When Dy5Ni2In4 in Pbam is calculated with DFT-r2SCAN, the bulk modulus is 73 GPa.

We ran r2SCAN+rVV10 on Ba3Bi2Se6 in C2/m and found that its electron mass (along b) is 0.17 m_e and its electron mass (along a) is 1.3 m_e.

We ran DFT-r2SCAN on Sr2FeScAsO3 in P4/nmm and found that its mean Bader basin volume (Sr) is 17.3 Å³, its mean Bader basin volume (Fe) is 13.6 Å³, its mean Bader basin volume (Sc) is 8.6 Å³, its mean Bader basin volume (As) is 27.8 Å³ and its mean Bader basin volume (O) is 15.4 Å³.

When Pt6Zn8Ga in R-3 is calculated with DFT-r2SCAN, the volume is 16.1 Å³ per atom.

We ran DFT-r2SCAN on PaTcH5 in Immm and found that its magnetic moment is 0.00 μB per atom.

We ran r2SCAN+U on Mg2FeRuO6 in R3 and found that its gap slope with pressure is -3.3 meV/GPa, its computed gap slope with log volume is 0.60 eV, its computed least direct gap slope with log volume is 1.45 eV, its log moment slope with log volume is 0.28 and its hydrostatic bulk modulus is 181 GPa.

We ran DFT-r2SCAN on LaNi2Zn in R-3m and found that its formation energy is -0.36 eV per atom.

When Sr6IrPd in C2/m is calculated with r2SCAN+rVV10, the field gradient Vzz (Pd) is -1.69 ×10²¹ V/m², the field gradient's asymmetry (Pd) is 0.46, the quadrupole coupling size (Pd) is 27.0 MHz and the highest NQR line (Pd) is 7.81 MHz.

When C6H3CsN2O6 in P-1 is calculated with r2SCAN+rVV10, the elastic constant (C11) is 25.4 GPa, the elastic constant (C12) is 12.4 GPa, the elastic constant (C13) is 16.2 GPa, the elastic constant (C22) is 44.6 GPa, the elastic constant (C23) is 24.2 GPa and the elastic constant (C33) is 41.3 GPa.

When ZrNi2Al3 in P6/mmm is calculated with DFT-r2SCAN, the mean Bader charge (Zr) is 1.58 e, the mean Bader charge (Ni) is -2.93 e and the mean Bader charge (Al) is 1.43 e.

We ran DFT-r2SCAN on Ca3Ag5F12 in P-62m and found that its nearest neighbours (Ca–F) is 2.18 Å and its nearest neighbours (Ag–F) is 2.31 Å.

When Cm(CO3)F in P-62m is calculated with DFT-r2SCAN, the nearest neighbours (C–O) is 1.28 Å and the nearest neighbours (Cm–F) is 2.31 Å.

We ran r2SCAN+rVV10 on SrYCuTe3 in Pnma and found that its field gradient Vzz (Cu) is -0.78 ×10²¹ V/m², its field gradient's asymmetry (Cu) is 0.32, its quadrupole coupling size (Cu) is 4.15 MHz and its highest NQR line (Cu) is 2.11 MHz.

We ran DFT-r2SCAN on ordered PdIn0.25Al0.75 in R-3m and found that its computed band gap is 0.00 eV.

We ran DFT-r2SCAN on GdCo2B2 in I4/mmm and found that its quadrupole coupling size (Co) is 15.9 MHz, its highest NQR line (Co) is 3.41 MHz, its field gradient Vzz (B) is 0.96 ×10²¹ V/m², its field gradient's asymmetry (B) is 0.00, its quadrupole coupling size (B) is 0.938 MHz and its highest NQR line (B) is 0.469 MHz.

We ran DFT-r2SCAN on MnGeO in P1 and found that its mean Bader basin volume (Mn) is 11.1 Å³, its mean Bader basin volume (Ge) is 20.5 Å³ and its mean Bader basin volume (O) is 13.0 Å³.

When Sr2LaSbO6 in P21/c is calculated with DFT-r2SCAN, the gap slope with pressure is 36.1 meV/GPa, the computed gap slope with log volume is -4.71 eV, the computed least direct gap slope with log volume is -5.84 eV and the hydrostatic bulk modulus is 130 GPa.

When spinel manganese ferrite is calculated with r2SCAN+U, the electron effective mass is 1.70 electron masses.

When HfTi2Bi in P4/mmm is calculated with DFT-r2SCAN, the sizes of spin moments (with spin-orbit coupling, Ti) is 1.07 μB.

We ran DFT-r2SCAN on TaIrSi in Pnma and found that its states at Fermi level with spin-orbit coupling is 0.18 per eV per atom and its cohesive energy with spin-orbit coupling is 7.06 eV/atom.

We ran DFT-r2SCAN on Sr3Pt8Au in R3m and found that its permittivity at 633 nm (ε1) is -5.4 and its permittivity at 633 nm (ε2) is 20.

When MgIrGe in P4/nmm is calculated with DFT-r2SCAN, the interband ε2 (3 eV) is 9.9 and the interband ε2 (5 eV) is 8.5.

When La4ScMg5 in P4/mmm is calculated with DFT-r2SCAN, the nearest neighbours (Sc–Mg) is 3.18 Å and the nearest neighbours (La–Mg) is 3.42 Å.

When Rb3Ag2PuCl9 in C2/m is calculated with r2SCAN+rVV10, the volume is 28.9 Å³ per atom.